* α-cristobalite SiO2(101) with 4.9 single silanols per nm², band of the O-H stretch of weakly hydrogen-bonded OH bonded to Si (the higher in wavenumber of 2 such; 2 modes per cell) at the reacting site after the step O-MoOCl3* + H → O-MoOCl2* + HCl (earlier: MoOCl4 binds at O-H and loses Cl as HCl), 1.6 nm² cell: r²SCAN+rVV10 (remark: the product may have lower forms) average interatomic distance in the bonds that stretch 0.965 Å, Cartesian force constant of the bonded pair projected onto the bond axis 48.4 eV/Å², length of the H···O hydrogen bond 2.52 Å